First-principles data

Calculations on the MoPt2(001) surface [Immm, no. 71] (8.3 Å film) with PBEsol yield a surface energy per unit area of 2.67 J/m^2.

Calculations on a Fe atom occupying an Al lattice site (site 3 of 6) in Mn4Al11 [P-1, no. 2] (1 in 22) with RPBE yield a total magnetic moment per cell of 7.004 μ_B and a highest spin magnetic moment among all atomic sites of 2.226 μ_B.

Calculations on a neutral Se vacancy defect (next to 3 Ti) in TiSn2S4Se2 [P3m1, no. 156] (36-atom cell) with rev-vdW-DF2 (remark: doubtful: the moment doesn't fit the electron count, so bands are partly filled on this k-mesh) yield a total magnetic moment per cell of 1.869 μ_B and a highest spin magnetic moment among all atomic sites of 0.496 μ_B.

Calculations on the (11-20) surface of SbPbAsO6 [P312] (7.8 Å film) with PBEsol yield a valence band maximum below the vacuum level of 7.19 eV.

Calculations on the MgZnNF(11-20) surface [P-6m2, no. 187] (3.5 Å film) with PBEsol yield an electron affinity of 2.81 eV.

Calculations on a Sb atom occupying a Ta lattice site in a sheet of tantalum diselenide (14.3% Sb) with PBE yield a workfunction of 5.37 eV.

With PBE, we obtain for nickel disilicide [R-3m, no. 166] (under -2% of biaxial strain in the (111) plane) a density of electronic states g(E) within roughly 0.4 eV on either side of the Fermi level of 0.298 states/eV per atom.

Measurements on Fe (bcc, Im-3m) find a work function of 4.81 eV (single crystal, (111) face, photoemission). With PBEsol, we obtain for the (111) surface of Fe [Fm-3m] (5.9 Å film) a workfunction of 5.36 eV.

With PBE+D3(BJ), we obtain for a sheet of Al2InGaSe4 (remark: doubtful) a valence band maximum below the vacuum level of 5.92 eV.

Calculations on a freestanding sheet of SnGeS2Se2 with r2SCAN (remark: doubtful: it includes the strain energy of another functional's geometry) yield an enthalpy of formation of -0.31 eV atom⁻¹.

With PBEsol, we obtain for ZrCuSiP [P4/nmm] a density of electronic states g(E) within roughly 0.4 eV on either side of the Fermi level of 0.189 states/eV per atom.

Calculations on Zn3STe2 [I-4m2] with PBEsol yield a hole effective mass (harmonic mean over directions) of 0.195 m0.

With PBEsol, we obtain for In substituting for Zn (site 2 of 2) in Cd2Zn3O5 [I-4m2] (16.7% In) (remark: doubtful) a c-axis length of 24.13 Å.

With PBE, we obtain for the ZrGa3(100) surface [I4/mmm, no. 139] (5.9 Å film) an average nearest-neighbor distance of 2.763 Å, a z_max − z_min of the slab's atomic positions of 3.937 Å and a separation of the closest pair of atoms of 2.748 Å.

With r2SCAN, we obtain for the (11-20) surface of LaCuO3 [R-3c] (8.2 Å film) a density of electronic states g(E) within roughly 0.2 eV on either side of the Fermi level of 0.353 states/eV per atom.

With PBEsol, we obtain for the (11-20) surface of NaTaO3 [R3c] (11.0 Å film) a surface energy per unit area of 1.16 J/m^2.

Calculations on BaSr3BiSb [Imm2, no. 44] with SevenNet-0 (machine-learned potential) yield a V/N of 40.6 Å^3/atom.

Calculations on CaMg4O5 [R-3m, no. 166] with PBEsol yield a VRH shear modulus G of 107.5 GPa, a Young's modulus (Voigt–Reuss–Hill average) of 259.6 GPa, an elastic stiffness coefficient c11 of 289.2 GPa and an elastic stiffness coefficient c12 of 80.92 GPa.

Calculations on Cu2InGaO4 [P-3m1, no. 164] with PBE yield a calculated band gap of 0.33 eV.

With PBEsol, we obtain for the LaSi2TaO8(100) surface [I-4m2, no. 119] (3.4 Å film) an electron affinity of 4.96 eV.

With vdW-DF-cx, we obtain for a neutral Al vacancy defect in InGaAlAs3 [Imm2, no. 44] (30-atom cell) a calculated widest band gap in the vicinity of the Fermi level of 0.364 eV and a calculated energy gap between occupied and unoccupied states of 0.000 eV.

With HSE06, we obtain for the zinc-blende Si0.5Ge0.5(110) surface [F-43m, no. 216] (5.9 Å film, hydrogen-capped) a valence band maximum below the vacuum level of 5.19 eV.

In experiments on SiO2 (phase not stated), the mean surface energy is 0.307 J/m² (silica). Calculations on the (010) surface of SiO2 [Pna21] (7.1 Å film) with PBE (remark: doubtful: it includes the strain energy of another functional's geometry) yield a surface energy per unit area of 1.92 J/m^2.

Calculations on a (100)-oriented slab of magnesium metagermanate (about 11 Å thick (on the ordered crystal's own axes)) with PBEsol yield a valence band maximum below the vacuum level of 6.61 eV.

Calculations on a (100)-oriented slab of zirconia (about 10 Å thick) with HSE06@PBE yield a calculated band gap of 5.45 eV.

Calculations on a neutral P-on-As antisite defect in CuPt-ordered GaP0.5As0.5 [R3m, no. 160] (28-atom cell) with PBE yield an average outward movement of the atoms coordinating the defect site of -0.069 Å and a greatest distance moved by any host atom of 0.069 Å.

Calculations on Na substituting for Zr in ZrFePdSi2 [I-4m2] (1 in 5) with PBE yield a substitution energy of 2.25 eV.

With PET-OMat-S (machine-learned potential), we obtain for a neutral N-on-C antisite defect in TiTaCN [R3m, no. 160] (28-atom cell, from the pure elements) an E_f of -1.08 eV.

With PBE0@PBE, we obtain for the lithium borocarbide(11-20) surface [P6_3/mmc, no. 194] (8.2 Å film) a calculated minimum vertical band gap of 2.485 eV.

With RPBE, we obtain for the Cd3SSe2(11-20) surface [P-3m1, no. 164] (7.9 Å film) an electron affinity of 4.38 eV.

Calculations on a neutral P vacancy defect (site 2 of 4) in ordered InP0.8As0.2 [Cm, no. 8] (30-atom cell) with HSEsol (remark: doubtful) yield a total magnetic moment per cell of 0.000 μ_B and a highest spin magnetic moment among all atomic sites of 0.000 μ_B.

In the lab, HgTe (F-43m) shows an ionisation energy of 5.5 eV (photoelectric threshold). Calculations on the (110) surface plane of coloradoite (mercury telluride) (4.7 Å film) with HSEsol yield a valence band maximum below the vacuum level of 5.60 eV.